MnGaAl$_{3}$ [Imma]
functional: r2SCAN
plasma frequency: 2.69 eV
rms electron group velocity at E$_{F}$: 3.75 ×10⁵ m/s
product of electrical resistivity ρ and carrier mean free path λ: 28.4 ×10⁻¹⁶ Ω m²
minimum unscreened plasma frequency: 2.54 eV
maximum plasma frequency: 2.91 eV
electrical resistivity times electron mean free path (ρ·λ) for transport along the best axis: 25.9 ×10⁻¹⁶ Ω m²

ScIrCuIn [F$\bar{4}$3m]
functional: r2SCAN
plasma frequency: 5.61 eV
rms electron group velocity at E$_{F}$: 5.98 ×10⁵ m/s
product of electrical resistivity ρ and carrier mean free path λ: 9.74 ×10⁻¹⁶ Ω m²

Y$_{2}$Zn$_{3}$Ge [Fmmm]
functional: r2SCAN
reflectance trough wavelength: 510 nm
reflectance at the dip: 41 %

TlAg(SO$_{4}$)$_{2}$ [C2/m]
functional: r2SCAN
mean Bader atomic volume of thallium: 15.2 Å³
mean Bader atomic volume of silver: 19.9 Å³
mean Bader atomic volume of sulfur: 3.7 Å³
mean Bader atomic volume of oxygen: 15.2 Å³

Ba$_{3}$ScTe$_{5}$ [P6$_{3}$/mcm]
functional: r2SCAN+rVV10
orbital-resolved DOS at E$_{F}$ for Ba 5d (eV⁻¹ per Ba atom): 0.046
orbital-resolved DOS at E$_{F}$ for Sc 3d (eV⁻¹ per Sc atom): 0.060
orbital-resolved DOS at E$_{F}$ for Te 5s (eV⁻¹ per Te atom): 0.005
orbital-resolved DOS at E$_{F}$ for Te 5p (eV⁻¹ per Te atom): 0.21

AuSbTe [P2$_{1}$/c]
functional: HSE06
computed VBM–CBM gap: 0.15 eV

Tb$_{3}$Ru$_{4}$Al$_{12}$ [P6$_{3}$/mmc]
functional: r2SCAN
Tb 5d PDOS per atom integrated over occupied states: 2.3
occupied Tb 5d band centre relative to E$_{F}$: -2.29 eV
Ru 4d PDOS per atom integrated over occupied states: 7.7
occupied Ru 4d band centre relative to E$_{F}$: -2.31 eV
Al 3p PDOS per atom integrated over occupied states: 2.1
occupied Al 3p band centre relative to E$_{F}$: -3.41 eV

Am(NO$_{3}$)(SO$_{4}$)·3H$_{2}$O [P2$_{1}$/m]
functional: r2SCAN+rVV10
mean Bader atomic volume of nitrogen: 5.6 Å³
mean Bader atomic volume of hydrogen: 1.8 Å³
mean Bader atomic volume of americium: 16.6 Å³
mean Bader atomic volume of sulfur: 3.5 Å³
mean Bader atomic volume of oxygen: 15.1 Å³